{"formula": "NbO5V (100) surface", "sg": "Pnma", "case": "outermost layer O, subsurface V", "xc": "r²SCAN", "surface energy [J/m²]": 0.54}
{"formula": "Bi2FeO6 (103) surface", "sg": "P4_2/mnm", "case": "outermost layer O, subsurface 2 O, Bi2Fe, 2 O, O and O", "xc": "r²SCAN", "surface energy [J/m²]": 0.59}
{"formula": "AlCo2U2 (110) surface", "sg": "P4/mbm", "case": "outermost layer a half-occupied layer of Co, subsurface U and, on the other side, outermost layer a half-occupied layer of Co, subsurface U2Co2", "xc": "r²SCAN", "mean surface energy [J/m²]": 1.70, "mean tensile surface stress averaged over directions [N/m]": 1.4}
{"formula": "H10Mn3N4O2S8Sb4 (010) surface", "sg": "P-1", "case": "outermost layer Mn, subsurface HS", "xc": "r2SCAN+rVV10", "calculated gap at face [eV]": 1.14}